{"formula": "Cr2Ni9Ge", "sg": "P4/mmm", "xc": "r2SCAN", "quadrupole coupling size (Ge) [MHz]": 0.331, "highest NQR line (Ge) [MHz]": 0.055}
{"formula": "Cu6Au5Ga", "sg": "Cmmm", "xc": "r2SCAN", "absorption of a small sphere in water (400 to 700 nm) [μm²/μm³]": 28, "absorption of a small sphere in water (700 to 1350 nm) [μm²/μm³]": 1.2}
{"formula": "MnPdBr6", "sg": "C2/m", "xc": "HSE06", "sizes of the largest moments within atomic spheres (Mn) [μB]": 4.45}
{"formula": "ordered Ag2In0.5Ga0.5", "sg": "Cmcm", "xc": "r2SCAN", "nearest neighbours (Ga–Ga) [Å]": 2.67, "nearest neighbours (Ag–Ag) [Å]": 2.79, "nearest neighbours (In–Ga) [Å]": 2.87}
{"formula": "CuMn5(PO4)6", "sg": "P1", "xc": "r2SCAN+U", "site moments (Cu) [μB]": 0.80}
{"formula": "C14H12CuN6O2S2", "sg": "P-1", "xc": "r2SCAN+rVV10", "formation energy [eV/atom]": -0.12}
{"formula": "Y2RuZn4", "sg": "P4/nmm", "xc": "r2SCAN", "electrons per atom (filled shells, Y 4d)": 2.6, "band centre from the Fermi level (filled shells, Y 4d) [eV]": -2.09, "electrons per atom (filled shells, Ru 4d)": 7.8, "band centre from the Fermi level (filled shells, Ru 4d) [eV]": -1.84, "electrons per atom (filled shells, Zn 3d)": 9.9, "band centre from the Fermi level (filled shells, Zn 3d) [eV]": -7.34}
{"formula": "Ca3NiAl3Ge2", "sg": "P-62m", "xc": "r2SCAN", "formation energy [eV/atom]": -0.57}